Computed values

* Pb₃Cu₂MnSc₃ (Amm2, orthorhombic): PET-OMat-S (machine-learned potential) (remark: doubtful: the cell and its end members may not have kept one structure) energy of mixing ΔE_mix (reference states: ScCuPb and ScMnPb, both in space group P6̄2m) 8.152 meV per atom